{"formula": "Cu2Al2STe3", "sg": "C2", "xc": "r2SCAN", "formation energy [eV/atom]": -0.53}
{"formula": "ScZrTaO6", "sg": "P42nm", "case": "(100) surface, 7.2 Å film", "xc": "PBEsol", "electron affinity [eV]": 4.27}
{"formula": "CrFe3Sb4", "sg": "P-3m1", "case": "(10-10) surface, 10.2 Å film", "xc": "HSEsol", "density of states within about 0.2 eV of the Fermi level [states/eV per atom]": 0.324, "spin polarisation near the Fermi level [%]": 22.99, "largest spin moment on one atom [μB]": 3.633}
{"formula": "V4GaC3", "sg": "P63/mmc", "xc": "PBEsol", "elastic constant C33 [GPa]": 414.7, "elastic constant C44 [GPa]": 186.1, "Poisson's ratio (Hill average)": 0.205}
{"formula": "Pu(010) slab", "sg": "Fddd", "case": "6.9 Å thick film", "xc": "r2SCAN+SOC", "density of states within about 0.2 eV of the Fermi level [states/eV per atom]": 2.509}
{"formula": "Y4HfN5(110) slab", "sg": "I4/m", "case": "10.7 Å thick film", "xc": "HSE06", "remark": "doubtful: it includes the strain energy of another functional's geometry", "surface energy [J/m2]": 1.81}
{"formula": "ZrPt6Ag", "sg": "P4/mmm", "xc": "r2SCAN+SOC", "density of states within about 0.4 eV of the Fermi level [states/eV per atom]": 0.765}
{"formula": "V5Mo4Rh(110) slab", "sg": "P4/mmm", "case": "4.3 Å thick film", "xc": "r2SCAN", "density of states within about 0.2 eV of the Fermi level [states/eV per atom]": 1.233}
{"formula": "Mg2C", "sg": "Fm-3m", "xc": "AFQMC", "volume [Å³/atom]": 13.4}
{"formula": "Ga5AlP4Sb2", "sg": "Pmm2", "case": "neutral Ga vacancy (site 2 of 3), 48-atom cell", "xc": "r2SCAN", "calculated widest gap near the Fermi level [eV]": 0.510, "calculated gap between filled and empty levels [eV]": 0.000}
{"formula": "TiNbMnRu", "sg": "F-43m", "xc": "PBEsol+DMFT", "calculated band gap [eV]": 0.00}
{"formula": "Co3IrAlGa3", "sg": "Pmmm", "xc": "PET-OMat-S (machine-learned potential)", "transverse speed of sound in a polycrystal [km/s]": 2.585, "elastic Debye temperature [K]": 371.5}
{"formula": "Pd4AgO8(110) slab", "sg": "C2/m", "case": "5.2 Å thick film", "xc": "HSE12s", "calculated band gap [eV]": 0.00}
{"formula": "Ti5Ni7", "sg": "P-3m1", "case": "Pd_Ni defect (12-fold site), site fraction 1/21", "xc": "r2SCAN", "lattice constant a [Å]": 4.816, "lattice constant c [Å]": 7.739, "mean distance from the doped site to its 12 nearest neighbours [Å]": 2.664, "change in volume per atom [%]": 1.305}
{"formula": "Hf7NbRh2Zn2", "sg": "I4/mmm", "case": "two widely spaced dopants", "xc": "HSE06", "density of states within about 0.4 eV of the Fermi level [states/eV per atom]": 0.488}
{"formula": "Nb3WMo2(010) slab", "sg": "Cm", "case": "8.0 Å thick film", "xc": "r2SCAN", "mean distance to the nearest neighbour [Å]": 2.608, "distance between the film's outermost nuclei [Å]": 6.465, "shortest distance between two atoms [Å]": 2.475}